Calculated properties

When the Ir_Zn defect in tetragonal ordered Mg0.5Zn0.5Se [P-4m2] (ordered alloy) is calculated with HSE06, the r_min(Ir–Se), charge state q = -1 is 2.44 Å and the off-center displacement of Ir (charge state -1) is 0.50 Å.